1. Zr-doped rutile TiO₂ (1 Zr replacing Ti in 8 formula units), (110) film clamped to the lattice of IrO2, space group Cm, the ideal rutile cell's axes a ≤ b: DFT (PBEsol) (remark: the same calculation in PBEsol on the r2SCAN+rVV10 structure missed its lab check; for one orientation of the dopants; its symmetry isn't settled) electronic contribution to the permittivity along a 7.13, optical dielectric constant along the b axis 7.13, ε_∞ along c 7.45
2. P21/c-phase ZrO₂ with 3.12% of the cation sites taken by Gd and 1.56% of the anion sites taken by F, stress-free, one quasi-random Zr31GdO63F cell: HSE06 on r2SCAN+rVV10 geometries (remark: not checked against measurements; 4f levels left out) offset of the highest occupied level from that of the polar Pca2_1 phase, aligned at the anions -0.01 eV, E_CBM − E_CBM(polar Pca21 phase), aligned at the anions -0.28 eV
3. non-crystalline Ga-Zn oxide of metal composition Ga:Zn = 5:1, Ga atom (with a share of the trapped electrons; neighbours O at 1.94, 2.00 and 2.02 Å; nearest metal Zn at 2.40 Å; 3.71 Å from the defect) at interstitial H (charge -1; as a hydroxyl; nearest metals Ga at 2.4 Å, Ga at 2.6 Å, Ga at 2.6 Å, Ga at 2.8 Å and Zn at 2.8 Å): LAK ΔSCF on r2SCAN geometries (remark: not checked against measurements; a learned potential made the glass; it may ionize in a larger cell; metals trap two of the electrons, and in HSE06 such forms are almost never as stable as charge +1; includes a lasting rearrangement of the glass; without the cell's charged background, about 0.2 eV higher per unit of positive charge) gallium 2p core-level binding energy minus its mean value in the film without defects -1.06 eV
4. Cu₂O(100) with bridging OH at an areal density of 5.6/nm², standing in for copper's native oxide, reaction O-H* + MoCl5 → O-MoCl4* + HCl at a full inhibitor layer of bis(dimethylamino)dimethylsilane (bound by SiMe2(NMe2)2 + H* → SiC4H12N* + C2H7N; 1.4 per nm²), 1.43 nm² cell, gas at 10 Pa: transition-state theory on rev-vdW-DF2//r2SCAN+rVV10 (remark: not checked against measurements; with estimated vibrations) Arrhenius activation energy for desorption of the gaseous product at 400 °C 0.34 eV, log10 of the rate coefficient for desorption of the gaseous product in s⁻¹ at 400 °C 12.9
5. the aqueous cleavage of the Si-N bond of Si(OH)3-N(SiH3)2 (a cluster model of silicon nitride) by HF2⁻ with NH4⁺, 3 further explicit waters, etchant at 1 mol/L, its parts already together, associative path: LC-ωPBE-D3(BJ)/SMD//B3LYP-D4 (remark: this method missed its lab check; ωB97M-V's Si-N barriers are far below those from measured etch rates) maximum Gibbs energy rise from the reactants or any minimum to a later transition state at 25 °C 72.3 kJ/mol, lg(k/s⁻¹) per bond from Eyring theory at 25 °C and c(preassociated etchant) = 1 mol/L 0.1
6. bare W(110), tetrakis(dimethylamido)hafnium adsorbed on a full inhibitor layer of thiophene (bound by thiophene → C4H4S*; 2.7 per nm²), 1.48 nm² cell: transition-state theory on r2SCAN+rVV10 (remark: not checked against measurements; with estimated vibrations) activation energy for molecular desorption from the Arrhenius equation at 250 °C 0.88 eV, log₁₀ of the Arrhenius prefactor for desorption of the intact molecule, in s⁻¹, at 250 °C 19.1, log10 k_des (k_des in s⁻¹) for desorption of the intact molecule at 150 °C 8.6, log10 k_des (k_des in s⁻¹) for desorption of the intact molecule at 250 °C 10.7, log10 k_des (k_des in s⁻¹) for desorption of the intact molecule at 350 °C 12.0
7. gas-phase dissociative ionization e⁻ + Si(OH)(OtBu)2 → Si(OtBu)2⁺ + OH + 2 e⁻: B2GP-PLYP-D3(BJ)//ωB97X-D3(BJ) (remark: not checked against measurements) thermochemical threshold at 0 K 11.22 eV
8. ionizing electron–NiCl₂(C₂H₄) collision in the gas phase that yields the NiCl₂ cation, a neutral C₂H₄ fragment and 2 free electrons: CCSD(T)//ωB97X-D3(BJ) (remark: not checked against measurements; a ground state's spin is unsure) thermochemical threshold at 0 K 12.21 eV
9. displacement of 2 H₂O from [Sn(NH₃)₃(H₂O)₂]²⁺(aq) by NH₃(aq) to form [Sn(NH₃)₄]²⁺(aq): ωB97M-V/SMD//B3LYP-D4 with no outer waters (remark: this method missed its lab check; the method's mean absolute error on like measurements is 8.1 log units) log K for binding at 25 °C 2.7, standard Gibbs free energy change for the reaction at 25 °C -15.2 kJ/mol
10. wet-etch step in which HF and H₃O⁺ in water jointly break the Ge-O bond of the GeO₂ cluster model Ge(OH)F₂-OGe(OH)₃, 3 further explicit waters, etchant at 1 mol/L, its parts already together, associative path: r2SCAN-D4/SMD//B3LYP-D4 (remark: this method missed its lab check; in ωB97M-V/SMD it lies below a neighboring minimum, so is no barrier from that side) relative Gibbs energy of TS1 (Ge-F bond forming and H transfer, 25 °C, separated reactants taken as zero) 19.2 kJ/mol, ΔG(separated reactants → H-transfer TS3) at 25 °C -29.3 kJ/mol
11. gas-phase EI fragmentation pathway BF(OH₂) + e⁻ → B(OH₂) + F⁺ + 2e⁻: r2SCAN-D4//ωB97X-D3(BJ) (remark: not checked against measurements; the neutral has a lower form) thermochemical threshold at 0 K 24.94 eV
12. a-Ta₂O₅ with an OH site density of 4.7 sites/nm², MoO2Cl2 adsorbed on a full inhibitor layer of bis(dimethylamino)dimethylsilane (bound by SiMe2(NMe2)2 + H* → SiC4H12N* + C2H7N; 3.1 per nm²), 1.27 nm² cell: optB88-vdW//r2SCAN+rVV10 (remark: not checked against measurements; one patch of a glass that a learned potential made; the slab has a lower form) energy of molecular adsorption, with negative values meaning bound -0.92 eV
13. gas-phase dissociative electron attachment e⁻ + Mo(NtBu)F2 → MoF2⁻ + NtBu: ωB97M-V//ωB97X-D3(BJ) (remark: not checked against measurements; a ground state's spin is unsure) thermochemical threshold at 0 K 3.49 eV
14. monolayer HfSe₂ on monolayer ZrSe₂ (parallel, AbC BcA stacking), sites lettered from the bottom, anions in capitals, strained to a common lattice: optB86b-vdW (remark: not checked against measurements) ΔV (top vacuum − bottom vacuum) 24.8 mV, interlayer shear mode frequency in the rigid-layer approximation 9.0 cm-1, rigid-layer LBM frequency 28.6 cm-1
15. gaseous pentaethoxoniobium (Nb(OEt)5), O atom (bonded to C and Nb; one of 5 alike), isolated molecule: r2SCAN+rVV10 bond length d(O-C) 1.40 Å, bond length d(O-Nb) 1.91 Å
16. gas-phase dissociative ionization e⁻ + AlH(OSiMe3) → Al(OSiMe3)⁺ + H + 2 e⁻: r2SCAN-D4//ωB97X-D3(BJ) (remark: not checked against measurements) thermochemical threshold at 0 K 9.96 eV
17. H_i in a-In-Ga-Zn-O (In:Ga:Zn = 3:2:1), 174-atom sample no. 8: HSE06 (relaxed in HSE06) (remark: a learned potential made the glass; the activation energy is too high, to judge by measurements) E_m (long-range, from the deepest site), q = +1 1.10 eV
18. amorphous In-Zn oxide (In:Zn = 1:3), Zn atom (bonded to 4 O; 3.90 Å from the defect) at an O vacancy holding one H (charge +1; as H on metal; the missing O was bonded to 1 In and 3 Zn; nearest metals Zn at 2.0 Å, Zn at 2.0 Å, In at 2.4 Å, Zn at 2.4 Å and Zn at 3.2 Å): LAK on r2SCAN geometries (remark: such values missed their lab check; a learned potential made the glass; the sign means little, as η is near 1) electric quadrupole interaction constant C_Q(⁶⁷Zn) -16.4 MHz
19. monoclinic HfO₂ (space group #14), manganese substituting for hafnium (Mn_Hf), charge -2, spin 5/2, about C1 symmetry, nucleus: O with 2 Hf at 1.98 to 1.99 Å and 1 Mn at 2.24 Å, 2.24 Å from the atom with the most spin: DD-PBE0 on HSE06 geometries (remark: the sign means little, as η is near 1) ¹⁷O quadrupolar coupling constant C_Q 0.63 MHz
20. fluorinated monoclinic ZrO2(-111), with 18.0 F per nm², reaction Zr* + 4 F* + 3 SiBr4(g) → Zr vacancy + ZrFBr3(g) + 3 SiFBr3(g) at a top Zr atom (originally bonded to already come out onto the surface, 6.4 Å from its site, and has 6 F), in a rebuilt form of the surface, 1.33 nm² cell: r2SCAN+rVV10 (remark: this method missed its lab check on which materials etch; the surface has many rebuilt forms, and lower ones may exist; the surface is metastable, as it has a lower form) ΔE_rxn per atom removed (overall reaction) 1.41 eV
21. polar orthorhombic (Pca21) ZrO2 with La on 6.25% of the cation sites, Ge on 3.12% of the cation sites and compensating vacancies on 1.56% of the O sites, stress-free, one quasi-random Zr29La2GeO63 cell, uniform polarization reversal with the polar and spacer layers swapping roles: DFT (PBEsol) (remark: not checked against measurements; includes an atom's hop to another site) ΔE_sw (switching barrier) 24.2 meV per formula unit, energy difference between the reversed and initial states at fixed dopant positions 18.4 meV per formula unit, P_sp (half the switching charge along c) 42.0 μC/cm2
22. rocksalt TaC, chlorine substituting for carbon (Cl_C): RPBE (remark: not checked against measurements) isotropic elastic dipole (positive for lattice expansion) 24.5 eV
23. YSi (space group #63), 0.2 at.% excess Y: r2SCAN + dilute-defect thermodynamics (remark: this method missed its lab check on diffusion in compounds) effective activation energy for Y vacancy-mediated diffusion along the a axis at 300 °C (formation + migration) 5.99 eV, apparent a-axis diffusion activation energy at 300 °C, Y antisite–vacancy complex mechanism, formation plus migration 3.47 eV, effective activation energy for Y interstitial-mediated diffusion along the a axis at 300 °C (formation + migration) 5.62 eV
24. FeAl6 (space group Cmcm), r2SCAN structure, axes b < a < c: hybrid DFT (HSE06) Sharvin conductance per unit area through the (001) plane 0.379 ×10¹⁵ S/m², Sharvin conductance per unit area through the (100) plane 0.171 ×10¹⁵ S/m², Sharvin conductance per unit area through the (010) plane 0.425 ×10¹⁵ S/m², Sharvin conductance per unit area through the (110) plane 0.344 ×10¹⁵ S/m², Sharvin conductance per unit area through the (101) plane 0.292 ×10¹⁵ S/m², Sharvin conductance per unit area through the (011) plane 0.417 ×10¹⁵ S/m²
25. clean Si(001)-2×1, reaction SiH3CH3(g) → SiH2CH3* + H* (dissociative adsorption; SiH2CH3 goes to the Ge atom and H to the Si atom) at neighbouring atoms of two dimers in one row (bare Si and bare Ge), 2.36 nm² cell: r2SCAN+rVV10 (remark: not checked against measurements; a state with two lone dangling bonds may have a lower, spin-polarized form) E_rxn (product vs. separated reactants) -1.94 eV
26. otherwise bare Y₂O₃(111) slab in the bixbyite structure carrying 3.1 adsorbed HF per nm², 1.94 nm² cell: r2SCAN+rVV10 (remark: from a provisional projection) pre-modification mean ICOHP of the back bonds to O that survive, at surface Y that becomes bonded to 1 added F -3.81 eV, average Y-O back-bond ICOHP after surface modification (unbroken bonds, surface Y with 1 added F) -3.43 eV
27. the reaction Ta(CH3O)3(NH2)* → Ta(CH3O)3(NH)* + H* on N-terminated ε-TaN(10-11): rev-vdW-DF2 (remark: a stray imaginary mode, so a lower structure may lie near) N-H separation at the saddle point for the dissociating bond 1.39 Å, absolute value of the transition-state imaginary frequency, frozen slab 1420 cm-1, Bader charge on the adsorbate in the transition state (net) -0.41 e, ΔZPE‡ (forward) -0.16 eV
28. a Si vacancy near the interface of SiO2 on Si(001) (model 3), 3.3 Å into the Si from interface 2, at a site bonded to 4 Si: DFT (r2SCAN) (remark: one site in one model; a metastable level in HSE06; a nearby site is lower; a lower state of another sort isn't counted; the defect moves or rebonds away from this site; includes a wider rearrangement of the stack; the same calculation in HSE06 missed its lab check) energy of the 0/-2 charge transition level above the valence-band maximum of silicon 0.63 eV, energy of the -1/-2 charge transition level above the valence-band maximum of silicon 0.40 eV
29. [MoF₄(OH)(H₂O)]- (solvent: water), octahedral, triplet: B3LYP-D4/C-PCM with no outer waters shortest molybdenum–fluorine bond length 1.957 Å, longest Mo–F bond distance 1.988 Å, Mo–OH bond length 1.933 Å, length of the Mo–O(aqua) bond 2.199 Å
30. gaseous AuMe(PH3), name: methyl(phosphine)gold: binary-encounter-Bethe (BEB) theory on Hartree-Fock orbitals with an ωB97M-V threshold (remark: not checked against measurements; Hartree-Fock's electronic state may differ from DFT's) maximum of the total ionization cross section σ_ion(E) for electron collisions 13.7 Å², electron energy at the peak of the ionisation cross section 71 eV
31. α-quartz SiO₂ (space group #154), pair made of fluorine substituting for oxygen and magnesium substituting for silicon (F_O–Mg_Si), charge 0, spin 1/2, about C1 symmetry, nucleus: O with 1 Si at 1.67 Å and 1 Mg at 1.99 Å, with the most spin: r2SCAN on HSE06 geometries (remark: HSE06, which gave the structure, may spread the hole too far; in a test radical the isotropic part was over 25% off the all-electron value) ¹⁷O hyperfine coupling (A_xx + A_yy + A_zz)/3 -76.4 MHz, anisotropic ¹⁷O hyperfine coupling constant b (A∥ = a + 2b) -105 MHz
32. perovskite SrTiO3 with 1 Zr for Ti in 4 formula units, (110) film at 0% biaxial strain, space group P1, pseudocubic axes a ≤ b: DFT (PBEsol) (remark: not checked against measurements; for one orientation of the dopants) unit-cell edge length a 3.940 Å, cell length b 3.947 Å, lattice parameter c 3.947 Å, volume per f.u. 61.39 Å³, average bond angle at the anions bridging octahedra 165.2 degrees, largest absolute difference between a cell angle and 90° 0.1 degrees